Task: estimate the DFT (r2SCAN) result for CuMnVO5 in C2/c.
Answer: E_form -1.91 eV per atom

Task: estimate the DFT (r2SCAN) result for Ga3Ba2SiH3 in P3m1, trigonal.
Answer: E_form -0.53 eV per atom